First-principles data

With DFT (LDA), we obtain for the (0 0 1) face of KSbS$_{2}$ [#15] (t$_{film}$ = 14.8 Å) an ionization energy of 5.01 eV.
With DFT-PBE, we obtain for a sheet of Hf3ZrSeS7 an ionization energy of 6.19 eV.
With DFT-PBEsol, we obtain for the α-CdSO4 (100) surface (thickness t = 16.3 Å) an ionization energy of 7.65 eV.
Calculations on the (100) surface of Ga2SeS [Pmn21] (7.5 Å film) with revPBE+D3(BJ) yield an ionization energy of 5.60 eV.
With DFT-PBEsol, we obtain for the (0 1 0) face of SnSi$_{2}$Ge$_{3}$ [#44] (film thickness: 12.1 Å, termination: H) an ionization energy of 4.14 eV.
With PW91, we obtain for the (10-10) surface of Pb4S3Se [R-3m] (6.2 Å film) an ionization energy of 4.65 eV.
Calculations on the (0 1 0) face of orthorhombic BaF$_{2}$ (t$_{film}$ = 4.1 Å) with DFT-PBEsol yield an ionization energy of 7.25 eV.
Calculations on a slab cut parallel to the (110) plane of K$_{2}$SiF$_{6}$ (film thickness ~12 Å) with DFT-r2SCAN yield an ionization energy of 8.79 eV.
Calculations on the (11$\bar{2}$0) face of tin silicide (SnSi$_{3}$) [#160] (film thickness: 8.1 Å, termination: H) with rVV10 yield an ionization energy of 4.85 eV.
With DFT-PBEsol, we obtain for the (0 1 0) face of Al$_{5}$P$_{2}$As$_{3}$ [#8] (t$_{film}$ = 7.9 Å) an ionization energy of 5.54 eV.
Experimentally, InP (phase not stated) has an ionisation energy of 5.69 eV (photothreshold). Calculations on the (10$\bar{1}$0) face of wurtzite InP [#186] (t$_{film}$ = 14.6 Å) with SCAN yield an ionization energy of 5.38 eV.
With revPBE, we obtain for the (11-20) surface of Cd3SSeTe [P3m1] (8.7 Å film) an ionization energy of 5.48 eV.
Calculations on a freestanding sheet of Bi$_{4}$Sb$_{2}$Te$_{3}$S$_{6}$ with DFT-r2SCAN yield an ionization energy of 5.67 eV.
With PBE0@PBE, we obtain for the (11$\bar{2}$0) face of gallium aluminum phosphide (GaAlP$_{2}$) [#156] (t$_{film}$ = 5.8 Å) an ionization energy of 6.54 eV.
With r2SCAN+rVV10, we obtain for the (0001) surface of α-quartz GeO2 [P3221] (9.6 Å film) an ionization energy of 8.71 eV.
With DFT (LDA), we obtain for C2GaV (11-20) [P6_3mc] (thickness t = 8.2 Å) an ionization energy of 4.75 eV.
Calculations on the (100) surface of Cd5Se2Te3 [I-4m2] (4.5 Å film) with DFT-PBEsol yield an ionization energy of 5.41 eV.
With DFT-r2SCAN, we obtain for the (11-20) surface of Al2CTe [R3m] (9.1 Å film) an ionization energy of 4.54 eV.
With DFT (LDA), we obtain for a sheet of 1T-HfS2 [P-3m1] (1 layer) an ionization energy of 6.64 eV.
With DFT-r2SCAN, we obtain for the (001) surface of rock-salt PbSe [Fm-3m] (9.3 Å film) an ionization energy of 4.63 eV.
With DFT-PBEsol, we obtain for the (11$\bar{2}$0) face of β-NaS (t$_{film}$ = 11.1 Å) an ionization energy of 4.10 eV.
Calculations on the (0001) face of A-type La$_{2}$O$_{3}$ (t$_{film}$ = 18.1 Å) with DFT-r2SCAN yield an ionization energy of 5.68 eV.
With r2SCAN+D3(BJ), we obtain for the (1 1 0) face of beta-SiC (film thickness: 4.6 Å, termination: H) an ionization energy of 5.45 eV.
Calculations on the (11$\bar{2}$0) face of HgCdSTe [#156] (t$_{film}$ = 4.5 Å) with DFT-PBE yield an ionization energy of 5.61 eV.
With DFT-HSE06, we obtain for a freestanding sheet of GeSb$_{2}$Te$_{4}$ [#160] (1L) (remark: doubtful) an ionization energy of 4.67 eV.
Calculations on the (0 0 1) face of thallium chloride (TlCl) [#225] (t$_{film}$ = 9.8 Å) with PBE0@PBE yield an ionization energy of 6.66 eV.
Calculations on the (1 1 0) face of scandium aluminum nitride (ScAlN$_{2}$) [#123] (t$_{film}$ = 4.3 Å) with SCAN yield an ionization energy of 3.70 eV.
With HSEsol, we obtain for the (11$\bar{2}$0) face of Al$_{2}$CO [#160] (t$_{film}$ = 9.7 Å) an ionization energy of 5.44 eV.
Calculations on a (010) film of SiCO4 (about 8 Å thick (on the ordered crystal's own axes)) with DFT-PBE yield an ionization energy of 8.51 eV.
Calculations on the (0 0 1) face of lithium gallium oxide (LiGaO$_{2}$) [#92] (t$_{film}$ = 8.0 Å) with DFT (LDA) yield an ionization energy of 6.64 eV.
With HSE06@PBE, we obtain for the (11$\bar{2}$0) face of gallium aluminum antimonide (Ga$_{2}$AlSb$_{3}$) [#156] (t$_{film}$ = 4.4 Å) an ionization energy of 5.24 eV.
Calculations on the (0 1 0) face of zirconium titanium oxide (ZrTiO$_{4}$) [#18] (t$_{film}$ = 10.3 Å) with PBE+D2 yield an ionization energy of 6.71 eV.